DFT results

BeZnS2 (Cm, No. 8), (11-20) facet, film 5.4 angstroms in thickness by DFT-HSE06 => surface formation energy 0.49 J m⁻²